Compound	Space group	Theory	ε_elec from r2SCAN
orthorhombic lithium orthoniobate	Pmn21, No. 31	DFT (r2SCAN)	3.07
orthorhombic Ag2 Li1 S4 Sb1	Pmn21, No. 31	DFT (r2SCAN)	6.23
hexagonal As2 Cu1 Li1 Sr2	P-6m2, No. 187	DFT (r2SCAN)	9.65
tetragonal Al3 Cu1 P2 Se2	P-4m2, No. 115	DFT (r2SCAN)	7.15